| Compound | Case | Method | Remark | Result |
|---|---|---|---|---|
| hydroxylated anatase TiO2(001) surface (4.7 terminal OH/nm²) | surface Ti atom (bonded to 4 O, and to O of the adsorbate; 1.5 Å below the adsorbate-free surface's top heavy atom) beside the adsorbed product of the step OH* + AcOH → OAc* + H2O, 0.78 nm⁻² coverage | HSE06 ΔSCF on r2SCAN+rVV10 geometries | the real surface's full reconstruction is left out; the product may have lower forms; less sure for a transition metal in a compound | core-level Ti 2p3/2 binding-energy shift (relative to the substrate's own line) -0.23 eV |
| clean C54 TiSi2(001) surface | Ti atom (in C9H24N3Ti; bonded to 3 N, and to 2 Si and Ti of the surface) of reacted Ti(NEtMe)4 (split into C9H24N3Ti (on Si and Ti) and C3H8N (on Ti)), 0.64 nm⁻² coverage | PBEsol ΔSCF on r2SCAN+rVV10 geometries | not checked against measurements; the thin slab distorts; the surface is metastable, as it has a lower form; other products may be lower; less sure for a transition metal in a compound | core-level Ti 2p3/2 binding-energy shift (relative to Ti bonded to 4 N in gaseous Ti(NEtMe)4, after adding the adsorbate-free surface's work function) -1.68 eV |
| Si0.5Ge0.5(100) with Si–OH and Ge–H on every dimer, alternating sides along the dimer row | Ti atom (in Cl3Ti; bonded to 3 Cl, and to O of the surface) of the adsorbed product of the step O-H* + TiCl4 → O-TiCl3* + HCl, 0.82 nm⁻² coverage | r2SCAN ΔSCF on r2SCAN+rVV10 geometries | not checked against measurements; one random arrangement of the alloy; the product may have lower forms; less sure, as electrons probably drifted into a level that the hole pulls down; less sure for a transition metal in a compound | core-level Ti 2p3/2 binding-energy shift (relative to Ti bonded to 4 Cl in gaseous TiCl4) -3.69 eV; final-state (screening) part of the Ti 2p3/2 shift (relative to Ti bonded to 4 Cl in gaseous TiCl4) -2.89 eV |
| pristine Mo(110) | Ti atom (bonded to 4 I, and to 4 Mo of the surface) of intact adsorbed TiI4, 0.89 nm⁻² coverage | r2SCAN ΔSCF on r2SCAN+rVV10 geometries | not checked against measurements; partly dissociated, with a bond stretched by over 18%; at best metastable, as a reacted form is lower; less sure for a transition metal in a compound | core-level Ti 2p3/2 binding-energy shift (relative to Ti bonded to 4 I in gaseous titanium tetraiodide, after adding the adsorbate-free surface's work function) -4.67 eV; initial-state part of the Ti 2p3/2 shift (relative to Ti bonded to 4 I in gaseous titanium tetraiodide, after adding the adsorbate-free surface's work function) -1.96 eV; final-state (screening) part of the Ti 2p3/2 shift (relative to Ti bonded to 4 I in gaseous titanium tetraiodide, after adding the adsorbate-free surface's work function) -2.71 eV |
| NH-terminated TiN(111) (1 ML of NH on the sites of the next N layer) | surface Ti atom (bonded to 3 N, and to O of the adsorbate; 0.7 Å above the adsorbate-free surface's top heavy atom) beside reacted H2O2 (split into O (on Ti) and H2O (with no bond to the surface)), 1.08 nm⁻² coverage | PBEsol ΔSCF on r2SCAN+rVV10 geometries | its lab check passed, but had no case like this; an idealized termination; other products may be lower | core-level Ti 2p3/2 binding-energy shift (relative to the substrate's own line) 0.40 eV |